First-principles data

formula & space group & functional & work of adhesion W_ad on Pd(001) (r2SCAN) [J/m^2] & γ_int with Pd(001) (r2SCAN) [J/m^2] & ratio of work of adhesion to work of cohesion for the interface with Pd(001) (DFT-r2SCAN) \\
\hline
La3BiO6 & R-3 & r²SCAN & 0.83 & 1.65 & 0.24 \\